Calculated properties

We ran r²SCAN on cleavage on the (101) plane of Ga2O3 in C2/m (β-gallia-type structure, axes b < c < a, β = 104°) (remark: this method missed its lab check; may depend on the slab's thickness; the clean faces are a reconstruction, which may need heat to form; leaves out plastic flow and lattice trapping) and found that its Griffith fracture toughness K_Ic (min. over crack front orientations) is 0.85 MPa m^0.5 and its Griffith fracture toughness K_Ic (max. over crack front orientations) is 0.88 MPa m^0.5.
When mode I cleavage on (01-12) in cobalt in P6_3/mmc is calculated with GGA-PBEsol (remark: this method missed its lab check; leaves out plastic flow and lattice trapping), the Griffith fracture toughness K_Ic (min. over crack front orientations) is 1.41 MPa m^0.5 and the Griffith fracture toughness K_Ic (max. over crack front orientations) is 1.48 MPa m^0.5.